[r2SCAN meta-GGA] monoclinic ZrO₂ [P2₁/c], chlorine substituting for oxygen neighboring interstitial oxygen, most stable geometry for each charge state (remark: the supercell may bias an open shell's anisotropy; not checked against measurements): slope of the formation energy with tensile biaxial strain in the (001) plane (charge -2, Fermi level at the valence band top) = -155 meV/%, slope of the formation energy with tensile strain under uniaxial stress along [100] (charge -2, Fermi level at the valence band top) = -78 meV/%
[HSE06 hybrid DFT] monoclinic HfO₂, nitrogen substituting for oxygen neighboring titanium substituting for hafnium, most stable geometry for each charge state (remark: the supercell may bias an open shell's anisotropy; not checked against measurements): slope of the formation energy with tensile biaxial strain in the (001) plane (charge +2, Fermi level at the valence band top) = 107 meV/%, slope of the formation energy with tensile strain under uniaxial stress along [100] (charge +2, Fermi level at the valence band top) = 59 meV/%
[HSEsol] monoclinic ZnGaInO₄ [P2/m], hafnium substituting for indium neighboring an indium vacancy, cation-ordered cell, minimum-energy defect configuration for every charge state (remark: the supercell may bias an open shell's anisotropy; not checked against measurements): slope of the formation energy with tensile biaxial strain in the (001) plane (charge -1, Fermi level at the valence band top) = 25 meV/%, slope of the formation energy with tensile strain under uniaxial stress along [100] (charge -1, Fermi level at the valence band top) = 20 meV/%
[HSE06 hybrid DFT] β-Si3N4 [P63/m], interstitial O next to interstitial O, in its lowest form at each charge (remark: the supercell may bias an open shell's anisotropy; not checked against measurements): slope of the formation energy with tensile biaxial strain in the (001) plane (charge -1, Fermi level at the valence band top) = -313 meV/%, slope of the formation energy with tensile strain under uniaxial stress along [100] (charge -1, Fermi level at the valence band top, minimum over orientations) = -150 meV/%, slope of the formation energy with tensile strain under uniaxial stress along [100] (charge -1, Fermi level at the valence band top, maximum over orientations) = -41 meV/%
[r2SCAN meta-GGA] monoclinic ZrHfO₄ [Pc], tungsten substituting for hafnium, ordered alloy, lowest-energy configuration for each charge state (remark: the supercell may bias an open shell's anisotropy; not checked against measurements): slope of the formation energy with tensile biaxial strain in the (001) plane (charge +1, Fermi level at the valence band top) = 71 meV/%, slope of the formation energy with tensile strain under uniaxial stress along [100] (charge +1, Fermi level at the valence band top) = -1 meV/%
[HSE06 hybrid DFT] quartz (SiO₂) [P3₂21], rhenium substituting for silicon, most stable geometry for each charge state (remark: the supercell may bias an open shell's anisotropy; not checked against measurements): slope of the formation energy with tensile biaxial strain in the (001) plane (charge 0) = -11 meV/%, slope of the formation energy with tensile strain under uniaxial stress along [100] (charge 0, minimum over orientations) = -29 meV/%, slope of the formation energy with tensile strain under uniaxial stress along [100] (charge 0, maximum over orientations) = 9 meV/%
[r2SCAN meta-GGA] cubic Sc₂O₃, aluminum substituting for scandium, most stable geometry for each charge state (remark: the supercell may bias an open shell's anisotropy; not checked against measurements): slope of the formation energy with tensile biaxial strain in the (001) plane (charge -1, Fermi level at the valence band top, minimum over orientations) = 66 meV/%, slope of the formation energy with tensile biaxial strain in the (001) plane (charge -1, Fermi level at the valence band top, maximum over orientations) = 70 meV/%, slope of the formation energy with tensile strain under uniaxial stress along [110] (charge -1, Fermi level at the valence band top, minimum over orientations) = 11 meV/%, slope of the formation energy with tensile strain under uniaxial stress along [110] (charge -1, Fermi level at the valence band top, maximum over orientations) = 41 meV/%
[HSE06 hybrid DFT] MgO, sodium substituting for magnesium neighboring a magnesium vacancy, most stable geometry for each charge state (remark: the supercell may bias an open shell's anisotropy; not checked against measurements): slope of the formation energy with tensile biaxial strain in the (001) plane (charge -1, Fermi level at the valence band top, minimum over orientations) = -121 meV/%, slope of the formation energy with tensile biaxial strain in the (001) plane (charge -1, Fermi level at the valence band top, maximum over orientations) = -101 meV/%, slope of the formation energy with tensile strain under uniaxial stress along [110] (charge -1, Fermi level at the valence band top, minimum over orientations) = -63 meV/%, slope of the formation energy with tensile strain under uniaxial stress along [110] (charge -1, Fermi level at the valence band top, maximum over orientations) = -33 meV/%
[HSE06 hybrid DFT] monoclinic Ga₂O₃, rhodium substituting for gallium, most stable geometry for each charge state (remark: the supercell may bias an open shell's anisotropy; not checked against measurements): slope of the formation energy with tensile biaxial strain in the (001) plane (charge +1, Fermi level at the valence band top) = -18 meV/%, slope of the formation energy with tensile strain under uniaxial stress along [100] (charge +1, Fermi level at the valence band top) = 10 meV/%
[r2SCAN meta-GGA] cubic Y₂O₃, nitrogen substituting for oxygen neighboring hydrogen at an interstitial site, most stable geometry for each charge state (remark: the pair may not be bound; the supercell may bias an open shell's anisotropy; not checked against measurements): slope of the formation energy with tensile biaxial strain in the (001) plane (charge +3, Fermi level at the valence band top, minimum over orientations) = -177 meV/%, slope of the formation energy with tensile biaxial strain in the (001) plane (charge +3, Fermi level at the valence band top, maximum over orientations) = -1 meV/%, slope of the formation energy with tensile strain under uniaxial stress along [110] (charge +3, Fermi level at the valence band top, minimum over orientations) = -83 meV/%, slope of the formation energy with tensile strain under uniaxial stress along [110] (charge +3, Fermi level at the valence band top, maximum over orientations) = 23 meV/%
[r2SCAN meta-GGA] rutile GeO₂, tungsten substituting for germanium, most stable geometry for each charge state (remark: the supercell may bias an open shell's anisotropy; not checked against measurements): slope of the formation energy with tensile biaxial strain in the (001) plane (charge 0) = -82 meV/%, slope of the formation energy with tensile strain under uniaxial stress along [100] (charge 0) = -22 meV/%
[HSE06 hybrid DFT] rutile SnO₂ [P4₂/mnm], indium substituting for tin neighboring hydrogen at an interstitial site, most stable geometry for each charge state (remark: the supercell may bias an open shell's anisotropy; not checked against measurements): slope of the formation energy with tensile biaxial strain in the (001) plane (charge +1, Fermi level at the valence band top) = -115 meV/%, slope of the formation energy with tensile strain under uniaxial stress along [100] (charge +1, Fermi level at the valence band top, minimum over orientations) = -48 meV/%, slope of the formation energy with tensile strain under uniaxial stress along [100] (charge +1, Fermi level at the valence band top, maximum over orientations) = 1 meV/%
[HSE06 hybrid DFT] sapphire (Al₂O₃), silver substituting for aluminum, most stable geometry for each charge state (remark: the supercell may bias an open shell's anisotropy; not checked against measurements): slope of the formation energy with tensile biaxial strain in the (001) plane (charge -1, Fermi level at the valence band top) = -407 meV/%, slope of the formation energy with tensile strain under uniaxial stress along [100] (charge -1, Fermi level at the valence band top, minimum over orientations) = -172 meV/%, slope of the formation energy with tensile strain under uniaxial stress along [100] (charge -1, Fermi level at the valence band top, maximum over orientations) = -117 meV/%
[DD-r²SCAN] rhombohedral AlLaO₃, lanthanum–oxygen divacancy, most stable geometry for each charge state (remark: rough, as the host's stress is far from linear; the supercell may bias an open shell's anisotropy; not checked against measurements): slope of the formation energy with tensile biaxial strain in the (001) plane (charge 0) = 22 meV/%, slope of the formation energy with tensile strain under uniaxial stress along [100] (charge 0, minimum over orientations) = -17 meV/%, slope of the formation energy with tensile strain under uniaxial stress along [100] (charge 0, maximum over orientations) = 42 meV/%
[r2SCAN meta-GGA] sinoite (Si₂N₂O), oxygen vacancy neighboring hydrogen at an interstitial site, most stable geometry for each charge state (remark: the supercell may bias an open shell's anisotropy; not checked against measurements): slope of the formation energy with tensile biaxial strain in the (001) plane (charge -2, Fermi level at the valence band top) = 11 meV/%, slope of the formation energy with tensile strain under uniaxial stress along [100] (charge -2, Fermi level at the valence band top) = 19 meV/%
[HSE06 hybrid DFT] hexagonal La₂O₃ [P3̄m1], aluminum substituting for lanthanum, most stable geometry for each charge state (remark: the supercell may bias an open shell's anisotropy; not checked against measurements): slope of the formation energy with tensile biaxial strain in the (001) plane (charge +1, Fermi level at the valence band top) = 207 meV/%, slope of the formation energy with tensile strain under uniaxial stress along [100] (charge +1, Fermi level at the valence band top, minimum over orientations) = -4 meV/%, slope of the formation energy with tensile strain under uniaxial stress along [100] (charge +1, Fermi level at the valence band top, maximum over orientations) = 55 meV/%